Simulation summary

At the PBEsol + a Boltzmann size-effect model level, the molybdenum cobalt boride MoCo2B4 in Immm (monocrystalline, zero surface specularity, mean over crystallographic orientations) (remark: not checked against measurements; its bulk resistivity comes from a calculation that missed its lab check) shows a thin-film resistivity at 295 K and 5 nm thickness of 26.0 μΩ cm, a thin-film resistivity at 295 K and 10 nm thickness of 18.8 μΩ cm, a thin-film resistivity at 295 K and 20 nm thickness of 14.9 μΩ cm and a thin-film resistivity at 295 K and 50 nm thickness of 12.4 μΩ cm. According to DFT-r2SCAN, α-Ga2O3 (R-3c) with F on 2.08% of the O sites (1.3×10²¹ cm⁻³) (periodic array of neutral dopants, at the undoped r2SCAN lattice, no spin-orbit coupling) (remark: the same calculation in HSE06 missed its lab check) has a c-axis electron conductivity mass of the pristine host under equivalent rigid-band n-type doping of 0.454 m_e and an in-plane (⊥ c) electron optical mass for the rigid-band host at equal carrier concentration of 0.431 m_e. According to ωB97M-V/C-PCM//B3LYP-D4, the reaction of H3O⁺(aq) with the SiO2 model cluster Si(OH)3-OSiH3 that hydrolyzes the Si–O bond (extra explicit waters: 4, etchant: 1 M, mechanism: associative) (remark: this method missed its lab check; probably too high, as the hydronium must stay beside the bond) has a ΔG of the reactant complex vs. separated reactants (25 °C) of 28.4 kJ mol⁻¹, a relative free energy ΔG of the adduct IM1 at 25 °C (separated reactants taken as zero) of 68.3 kJ mol⁻¹, a free energy of intermediate 2 (an adduct) with respect to the isolated reactants at 25 °C of 81.6 kJ mol⁻¹, a Gibbs energy ΔG at 25 °C of the third TS referenced to the separated reactants (Si–O bond rupture accompanied by 2 hydrogen transfers) of 83.3 kJ mol⁻¹ and a ΔG(separated reactants → product complex) at 25 °C of 46.8 kJ mol⁻¹. According to ωB97M-V//ωB97X-D3(BJ), the gas-phase abstraction Nb(CH3)3Cl2 + OH → Nb(CH2)(CH3)2Cl2 + H2O (remark: this method missed its lab check on activation energies) has an enthalpy of the doublet transition state relative to the separated reactants at 298 K of -4.8 kJ mol⁻¹. At the DD-PBE0 on HSE06 geometries level, a Be dopant on a Ga site in beta-gallium oxide in C2/m (charge +1, spin 1, on the Ga site with 4 O at a mean 1.84 Å, about C1 symmetry, nucleus: O with 1 Be at 1.73 Å and 2 Ga at 1.93 to 2.13 Å, 2.67 Å from the atom with the most spin) (remark: a lower, rearranged state exists) shows an isotropic part of the ¹⁷O hyperfine tensor of -33.7 MHz, an anisotropic part b of the ¹⁷O hyperfine interaction (A∥ = a_iso + 2b) of -58.7 MHz, an oxygen-17 quadrupole coupling constant (QCC) of -10.4 MHz and a site spin magnetisation (Voronoi-cell integration) of 0.756 electrons. At the DD-PBE0 on HSE06 geometries level, Pt on a lattice site in cubic diamond (carbon) (charge -2, spin 1, about C3v symmetry, nucleus: Pt with 7 C at 1.89 to 2.52 Å, part of the defect and with the most spin) (remark: the ground state is unsure) shows a site spin magnetisation (Voronoi-cell integration) of 0.614 electrons. At the DFT-r2SCAN level, tantalum-doped anatase TiO2 (I41/amd), 6.25% Ti-site substitution, 1.8×10²¹ cm⁻³ (periodic dopants in the neutral charge state, lattice vectors of the r2SCAN-relaxed undoped host, spin-orbit effects omitted) (remark: not checked against measurements) shows a number of free electrons per dopant atom of 1. According to ωB97M-V/SMD//B3LYP-D4, the aqueous cleavage of the Hf-O bond of HfF3-OHf(OH)3 (a cluster model of HfO2) by HF with H3O⁺ (3 further explicit waters, etchant at 1 mol/L, its parts already together, a path on which the metal first binds the new group) (remark: this method missed its lab check; the metal has fewer neighbors than in many solids, so may react far more easily than its film; the metal may hold too few waters; ωB97M-V's barriers on metals are below measured ones; forms with a further bridge, which can be much lower, were left out) has a maximum Gibbs energy rise from the reactants or any minimum to a later transition state at 25 °C of 44.3 kJ mol⁻¹ and a log10 k (Eyring, per bond, k in s⁻¹, 25 °C, 1 M preassociated etchant) of 5.0. According to binary-encounter-Bethe (BEB) theory on G0W0 levels//ωB97X-D3(BJ), gaseous Te(OH) (name: hydroxotellurium) (remark: not checked against measurements) has a total ionisation cross section σ_ion for 10 eV electrons of 0.483 Å², a total ionisation cross section σ_ion for 12 eV electrons of 1.23 Å², a total ionisation cross section σ_ion for 15 eV electrons of 2.36 Å², a total ionisation cross section σ_ion for 20 eV electrons of 3.97 Å², a total ionisation cross section σ_ion for 30 eV electrons of 5.99 Å² and a total ionisation cross section σ_ion for 50 eV electrons of 7.29 Å². According to DFT-r2SCAN, TiO2 in P42/mnm (rutile-type structure, in shear on (001) along [010], other stresses relaxed) (remark: past the first instability in r2SCAN) has a volumetric strain at a shear strain of 3.5% of 0.0 %, a volumetric strain at a shear strain of 7% of 0.0 %, a volumetric strain at a shear strain of 10.5% of -0.1 %, a volumetric strain at a shear strain of 14% of -0.3 %, a volumetric strain at a shear strain of 17.5% of -0.6 % and a volumetric strain at a shear strain of 21% of -1.1 %. At the harmonic transition-state theory on optB88-vdW//rev-vdW-DF2 level, the reaction Hf(cyclo[CCHCHCHCH])(NH)Cl* → Hf(NH)Cl* + cyclo[CCHCHCHCH]* on Hf/N-terminated HfN(100) (remark: the same calculation in rev-vdW-DF2 missed its lab check on barriers; the saddle has no imaginary mode on a rigid slab; a much lower path may exist; DFT didn't follow the whole path) shows a log10 of the rate constant of the forward reaction in s⁻¹ at 200 °C of -9.8, a log10 of the rate constant of the forward reaction in s⁻¹ at 300 °C of -5.8, a log10 of the rate constant of the forward reaction in s⁻¹ at 400 °C of -2.9 and a log₁₀(k_−1/s⁻¹), reverse step, per site with θ = 1 for each reacting adsorbate, T = 300 °C of 2.2. According to DFT-r2SCAN, an extra La atom in hydrogenated amorphous silicon carbonitride (SiCN:H) with 21% H (charge +1, mean over cells) (remark: the glass is a bond-switching model) has a Bader charge of La at the transition state of migration of 1.88 e, a transition-state total magnetic moment for migration of 0.0 Bohr magnetons, a NN distance of La (migration transition state, TS) of 2.28 Å and a distortion energy of the amorphous matrix at the saddle point for migration of 3.93 eV.